Simulation summary

[DFT (r2SCAN)] monoclinic Ca6Si2SO (C2/m) (remark: doubtful: the cell and its end members may not have kept one structure): mixing energy relative to Ca3SiO and Ca3SiS in the Imma structure = 38.18 meV per atom